Simulation summary

α-cristobalite SiO2(101) with 4.9 single silanols per nm², band of the N-H stretch of NH bonded to C and Hf (one mode per cell) at the reacting site after the step O-HfCl3* + MeNH2 → O-HfCl2(NHMe)* + HCl (earlier: HfCl4 binds at O-H and loses Cl as HCl), 1.6 nm² cell by rev-vdW-DF2 (remark: not checked against measurements; the product may have lower forms) => absolute IR intensity A per cell (E-field perpendicular to the surface) 4.1 km/mol